Computed values

According to r2SCAN+U, Rb$_2$PbNpBr$_8$ [P2/m] has an electrons per atom (filled shells, Rb 4p) of 6.0, a band centre from the valence band top (filled shells, Rb 4p) of -9.64 eV, an electrons per atom (filled shells, Pb 6s) of 2.0, a band centre from the valence band top (filled shells, Pb 6s) of -6.57 eV, an electrons per atom (filled shells, Pb 6p) of 1.3 and an electrons per atom (filled shells, Np 6d) of 2.2. According to r²SCAN, Sr2MnZn2As2O2 [I4/mmm] has an electrons per atom (filled shells, Mn 3d) of 5.2, a band centre from the Fermi level (filled shells, Mn 3d) of -4.13 eV, an electrons per atom (filled shells, Zn 3d) of 10, a band centre from the Fermi level (filled shells, Zn 3d) of -8.87 eV, an electrons per atom (filled shells, As 4s) of 1.8 and a band centre from the Fermi level (filled shells, As 4s) of -12.34 eV. At the r²SCAN level, VW$_2$B$_2$ [P4/mbm] shows an electrons per atom (filled shells, V 3d) of 3.9, a band centre from the Fermi level (filled shells, V 3d) of -2.65 eV, an electrons per atom (filled shells, W 5d) of 4.9, a band centre from the Fermi level (filled shells, W 5d) of -4.04 eV, an electrons per atom (filled shells, B 2p) of 2.6 and a band centre from the Fermi level (filled shells, B 2p) of -5.14 eV. At the r²SCAN level, V$_5$FeSi$_2$ [P-4m2] shows an electrons per atom (filled shells, V 3d) of 4.1, a band centre from the Fermi level (filled shells, V 3d) of -1.86 eV, an electrons per atom (filled shells, Fe 3d) of 6.9, a band centre from the Fermi level (filled shells, Fe 3d) of -2.27 eV, an electrons per atom (filled shells, Si 3p) of 3.2 and a band centre from the Fermi level (filled shells, Si 3p) of -3.88 eV. According to r²SCAN, MgPdAl2 [Pnma] has an electrons per atom (filled shells, Pd 4d) of 9.4, a band centre from the Fermi level (filled shells, Pd 4d) of -4.39 eV, an electrons per atom (filled shells, Al 3p) of 2.5 and a band centre from the Fermi level (filled shells, Al 3p) of -3.45 eV. At the r²SCAN level, suolunite (Ca$_2$Si$_2$O$_5$(OH)$_2$·H$_2$O) [Fdd2] shows an electrons per atom (filled shells, H 1s) of 0.4, a band centre from the valence band top (filled shells, H 1s) of -6.22 eV, an electrons per atom (filled shells, Si 3p) of 0.9, a band centre from the valence band top (filled shells, Si 3p) of -3.86 eV, an electrons per atom (filled shells, O 2p) of 5.2 and a band centre from the valence band top (filled shells, O 2p) of -2.32 eV. At the r2SCAN+rVV10 level, C$_{18}$H$_{16}$CoN$_{14}$O$_2$ [P-1] shows an electrons per atom (filled shells, Co 3d) of 7.2, a band centre from the valence band top (filled shells, Co 3d) of -1.83 eV, an electrons per atom (filled shells, C 2p) of 2.4, a band centre from the valence band top (filled shells, C 2p) of -5.78 eV, an electrons per atom (filled shells, O 2p) of 5.0 and a band centre from the valence band top (filled shells, O 2p) of -5.49 eV. According to r²SCAN, Au$_3$Bi [R-3m] has an electrons per atom (filled shells, Au 5d) of 9.7, a band centre from the Fermi level (filled shells, Au 5d) of -4.30 eV, an electrons per atom (filled shells, Bi 6s) of 2.0, a band centre from the Fermi level (filled shells, Bi 6s) of -10.99 eV, an electrons per atom (filled shells, Bi 6p) of 3.1 and a band centre from the Fermi level (filled shells, Bi 6p) of -3.17 eV. At the r²SCAN level, CsK2IrO4 [I4/mmm] shows an electrons per atom (filled shells, O 2p) of 4.9 and a band centre from the valence band top (filled shells, O 2p) of -2.79 eV. At the r2SCAN+rVV10 level, C$_{12}$H$_{12}$N$_4$O$_7$ [P2$_1$] shows an electrons per atom (filled shells, N 2p) of 2.6 and a band centre from the valence band top (filled shells, N 2p) of -6.96 eV. At the r2SCAN+rVV10 level, YCuSnTeSe$_2$ [Cmcm] shows an electrons per atom (filled shells, Y 4d) of 1.9, an electrons per atom (filled shells, Cu 3d) of 9.7, a band centre from the valence band top (filled shells, Cu 3d) of -2.51 eV, an electrons per atom (filled shells, Sn 5s) of 1.9, a band centre from the valence band top (filled shells, Sn 5s) of -6.20 eV and an electrons per atom (filled shells, Sn 5p) of 1.7. According to r²SCAN, K$_2$Tl$_2$CdF$_6$ [C2/m] has an electrons per atom (filled shells, Cd 4d) of 9.9, a band centre from the valence band top (filled shells, Cd 4d) of -5.77 eV, an electrons per atom (filled shells, F 2p) of 5.7 and a band centre from the valence band top (filled shells, F 2p) of -2.27 eV. At the r²SCAN level, LaPd$_2$Zn [R-3m] shows an electrons per atom (filled shells, La 5d) of 2.1, a band centre from the Fermi level (filled shells, La 5d) of -2.37 eV, an electrons per atom (filled shells, La 4f) of 0.2, a band centre from the Fermi level (filled shells, La 4f) of -2.32 eV, an electrons per atom (filled shells, Pd 4d) of 9.4 and a band centre from the Fermi level (filled shells, Pd 4d) of -3.17 eV. According to r²SCAN, Mg3Ag2Zn5 [P-1] has an electrons per atom (filled shells, Ag 4d) of 9.9, a band centre from the Fermi level (filled shells, Ag 4d) of -5.45 eV, an electrons per atom (filled shells, Zn 3d) of 10 and a band centre from the Fermi level (filled shells, Zn 3d) of -7.80 eV. At the r2SCAN+U level, Na$_2$TlFeF$_6$ [R3] shows an electrons per atom (filled shells, F 2p) of 5.7 and a band centre from the valence band top (filled shells, F 2p) of -2.69 eV. At the r²SCAN level, TiMnNiAl [F-43m] shows an electrons per atom (filled shells, Al 3p) of 2.6 and a band centre from the Fermi level (filled shells, Al 3p) of -3.19 eV. At the r²SCAN level, Zr$_3$Ni$_2$IrAl$_3$ [P-62m] shows an electrons per atom (filled shells, Zr 4d) of 3.0, a band centre from the Fermi level (filled shells, Zr 4d) of -2.26 eV, an electrons per atom (filled shells, Ni 3d) of 8.8, a band centre from the Fermi level (filled shells, Ni 3d) of -2.27 eV, an electrons per atom (filled shells, Ir 5d) of 8.1 and a band centre from the Fermi level (filled shells, Ir 5d) of -3.27 eV. At the r²SCAN level, Y$_3$Ag$_5$Al$_6$ [Immm] shows an electrons per atom (filled shells, Y 4d) of 2.2, a band centre from the Fermi level (filled shells, Y 4d) of -2.14 eV, an electrons per atom (filled shells, Ag 4d) of 9.7, a band centre from the Fermi level (filled shells, Ag 4d) of -5.69 eV, an electrons per atom (filled shells, Al 3p) of 2.5 and a band centre from the Fermi level (filled shells, Al 3p) of -3.11 eV. According to r²SCAN, La$_2$NiAu$_3$Ga$_4$ [P-4m2] has an electrons per atom (filled shells, La 5d) of 2.1, a band centre from the Fermi level (filled shells, La 5d) of -2.53 eV, an electrons per atom (filled shells, La 4f) of 0.2, a band centre from the Fermi level (filled shells, La 4f) of -1.89 eV, an electrons per atom (filled shells, Ni 3d) of 8.9 and a band centre from the Fermi level (filled shells, Ni 3d) of -1.54 eV. According to r2SCAN+U, BaCoPuO$_5$ [C2/c] has an electrons per atom (filled shells, Ba 5p) of 5.9, a band centre from the valence band top (filled shells, Ba 5p) of -10.96 eV, an electrons per atom (filled shells, Co 3d) of 7.1, a band centre from the valence band top (filled shells, Co 3d) of -2.89 eV, an electrons per atom (filled shells, Pu 6d) of 1.6 and a band centre from the valence band top (filled shells, Pu 6d) of -3.75 eV. At the r²SCAN level, CaPt$_2$Sb$_2$ [P2$_1$/m] shows an electrons per atom (filled shells, Pt 5d) of 9.2, a band centre from the Fermi level (filled shells, Pt 5d) of -3.70 eV, an electrons per atom (filled shells, Sb 5s) of 1.7, a band centre from the Fermi level (filled shells, Sb 5s) of -9.97 eV, an electrons per atom (filled shells, Sb 5p) of 3.6 and a band centre from the Fermi level (filled shells, Sb 5p) of -3.97 eV. At the r²SCAN level, AcMgH$_5$ [Cmcm] shows an electrons per atom (filled shells, Ac 6d) of 2.0, a band centre from the valence band top (filled shells, Ac 6d) of -2.60 eV, an electrons per atom (filled shells, Ac 5f) of 0.5, a band centre from the valence band top (filled shells, Ac 5f) of -1.56 eV, an electrons per atom (filled shells, H 1s) of 1.3 and a band centre from the valence band top (filled shells, H 1s) of -2.35 eV. At the r2SCAN+rVV10 level, Ce1 Ra3 Se7 [Imm2] shows an electrons per atom (filled shells, Ce 5d) of 2.1, an electrons per atom (filled shells, Ce 4f) of 1.1, a band centre from the valence band top (filled shells, Ce 4f) of -0.65 eV, an electrons per atom (filled shells, Se 4p) of 4.8 and a band centre from the valence band top (filled shells, Se 4p) of -1.68 eV. At the r2SCAN+rVV10 level, La6PtSb2 [P-62m] shows an electrons per atom (filled shells, Sb 5s) of 1.5, a band centre from the Fermi level (filled shells, Sb 5s) of -9.22 eV, an electrons per atom (filled shells, Sb 5p) of 3.6 and a band centre from the Fermi level (filled shells, Sb 5p) of -2.55 eV. At the r²SCAN level, Ac$_2$O$_2$Se [P-3m1] shows an electrons per atom (filled shells, Ac 6d) of 1.3, a band centre from the valence band top (filled shells, Ac 6d) of -2.17 eV, an electrons per atom (filled shells, Ac 5f) of 0.4, a band centre from the valence band top (filled shells, Ac 5f) of -1.63 eV, an electrons per atom (filled shells, O 2p) of 4.7 and a band centre from the valence band top (filled shells, O 2p) of -2.07 eV. According to r²SCAN, SrRhPdSn$_2$ [I-4m2] has an electrons per atom (filled shells, Rh 4d) of 8.6, a band centre from the Fermi level (filled shells, Rh 4d) of -2.23 eV, an electrons per atom (filled shells, Pd 4d) of 9.4, a band centre from the Fermi level (filled shells, Pd 4d) of -3.36 eV, an electrons per atom (filled shells, Sn 5s) of 1.5 and a band centre from the Fermi level (filled shells, Sn 5s) of -7.74 eV. According to r²SCAN, CaPd4Ge2 [P42/mnm] has an electrons per atom (filled shells, Pd 4d) of 9.3, a band centre from the Fermi level (filled shells, Pd 4d) of -3.30 eV, an electrons per atom (filled shells, Ge 4s) of 1.5, a band centre from the Fermi level (filled shells, Ge 4s) of -9.20 eV, an electrons per atom (filled shells, Ge 4p) of 2.9 and a band centre from the Fermi level (filled shells, Ge 4p) of -3.69 eV. At the r2SCAN+rVV10 level, IrSbS$_4$ [C2/m] shows an electrons per atom (filled shells, Ir 5d) of 7.5, a band centre from the valence band top (filled shells, Ir 5d) of -2.75 eV, an electrons per atom (filled shells, Sb 5s) of 1.5, a band centre from the valence band top (filled shells, Sb 5s) of -9.98 eV, an electrons per atom (filled shells, Sb 5p) of 2.4 and an electrons per atom (filled shells, S 3p) of 4.4. According to r²SCAN, HfZrAg$_6$ [Pmm2] has an electrons per atom (filled shells, Hf 5d) of 3.2, a band centre from the Fermi level (filled shells, Hf 5d) of -2.40 eV, an electrons per atom (filled shells, Zr 4d) of 3.2, a band centre from the Fermi level (filled shells, Zr 4d) of -2.20 eV, an electrons per atom (filled shells, Ag 4d) of 9.7 and a band centre from the Fermi level (filled shells, Ag 4d) of -5.31 eV. At the r²SCAN level, Mg$_2$Pd$_2$Bi [P4/mbm] shows an electrons per atom (filled shells, Pd 4d) of 9.6, a band centre from the Fermi level (filled shells, Pd 4d) of -3.04 eV, an electrons per atom (filled shells, Bi 6s) of 1.9, a band centre from the Fermi level (filled shells, Bi 6s) of -11.13 eV, an electrons per atom (filled shells, Bi 6p) of 3.7 and a band centre from the Fermi level (filled shells, Bi 6p) of -3.35 eV. According to r²SCAN, SmRh$_2$Sn$_4$ [Pnma] has an electrons per atom (filled shells, Sn 5p) of 2.5 and a band centre from the Fermi level (filled shells, Sn 5p) of -3.54 eV. According to r²SCAN, HgTiTeO$_6$ [P-31c] has an electrons per atom (filled shells, Hg 5d) of 9.9, a band centre from the valence band top (filled shells, Hg 5d) of -4.44 eV, an electrons per atom (filled shells, Ti 3d) of 1.9, a band centre from the valence band top (filled shells, Ti 3d) of -3.25 eV, an electrons per atom (filled shells, Te 5s) of 0.7 and a band centre from the valence band top (filled shells, Te 5s) of -9.45 eV.